DFT results

DFT-PBEsol gives TiCo5 (space group Cm) ((010) biaxial strain, ε = -0.75%) a calculated band gap of 0.00 eV.
TPSS gives Ge2Si (space group I4/mmm) a calculated band gap of 0.00 eV.
EV93 predicts that FePd4Ni4 (space group C2/m) ((100) biaxial strain, ε = +2%) has a calculated band gap of 0.00 eV.
DFT-HSE06 predicts that Hf2Si (space group I4/mcm) (uniaxial strain ∥ [100]: -1.5%) has a calculated band gap of 0.00 eV.
DFT-HSE06 gives ordered In0.5Al0.25Ga0.25S (space group P1) (using the In2AlGaSe4 cell parameters) a calculated band gap of 1.41 eV.
HSE06@PBE gives Sn2Pb2GeSTe4 (space group Imm2) (biaxially strained by +1% in the (001) plane, cell otherwise fixed) a calculated band gap of 0.89 eV.
Measurements on unstrained PbO2 (β, P42/mnm) find an optical gap of 1.7 eV. TASK predicts that PbO2 (space group Pnma) (biaxially strained by +1.5% in the (010) plane, cell otherwise fixed) (remark: doubtful: so small a gap may close between the k-points) has a calculated band gap of 0.06 eV.
DFT-r2SCAN predicts that ordered Na0.5Li0.5ScS2 (space group P3m1) has a calculated band gap of 1.83 eV.
HSE06+D3(BJ) gives SiH3BrClF (space group Pnma) a calculated band gap of 3.81 eV.
DFT-HSE06 gives Hf2Pt2GaBi (space group P-4m2) a calculated band gap of 1.01 eV.
DFT-PBEsol gives MoIr3 (space group Cmcm) (using the MnIr3 cell parameters) a calculated band gap of 0.00 eV.
TM gives Nb2Mo2AgCu3 (space group P4mm) (-0.8% biaxial strain in the (001) plane) a calculated band gap of 0.00 eV.